Computed values

C (space group Fd-3m), F on C's site, charge +2, 1 unpaired electron, no free-carrier scattering, 1e20 defects/cm³ by r2SCAN + T-matrix and Boltzmann transport (remark: this method missed its lab check on dopants that give free carriers; leaves out scattering by the defect's spin or reorientation) → average inverse relaxation time for phonon-defect scattering at 4 THz (mass term only) 0.015 ns⁻¹, average inverse relaxation time for phonon-defect scattering at 6 THz (mass term only) 0.082 ns⁻¹, average inverse relaxation time for phonon-defect scattering at 8 THz (mass term only) 0.30 ns⁻¹, average inverse relaxation time for phonon-defect scattering at 12 THz (mass term only) 2.3 ns⁻¹, average inverse relaxation time for phonon-defect scattering at 16 THz (mass term only) 16 ns⁻¹, average inverse relaxation time for phonon-defect scattering at 24 THz (mass term only) 26 ns⁻¹